First-principles data

| formula | case | functional | remark | lattice constant a [Å] | lattice constant c [Å] |
|---|---|---|---|---|---|
| layered hexagonal (held flat) GaN with Y on 16.7% of the cation sites | clamped to the wurtzite phase's (0001) plane at -2% biaxial strain, one quasi-random Ga40Y8N48 cell | DFT (PBEsol) | not checked against measurements | 3.222 | 5.671 |